Simulation summary

trigonal CsAsTeO6 (#149) by DFT (r2SCAN) -> abs(C_Q) for As 7.56 MHz, As NQR frequency ν_NQR (highest line) 3.78 MHz, V_zz at the Te nucleus 4.00 ×10²¹ V/m², Te-site field-gradient asymmetry parameter 0.00, V_zz at the O nucleus 11.8 ×10²¹ V/m², O-site field-gradient asymmetry parameter 0.95